DFT results

Crystal & Space group & Method & Remark & Mixing energy relative to K$_2$TlI$_3$ and Rb$_2$TlI$_3$ in the Immm structure [meV per atom] \\
\hline
monoclinic KRbTlI$_3$ & C2/c & r²SCAN+SOC & doubtful: it includes the strain energy of another functional's geometry & 1.118 \\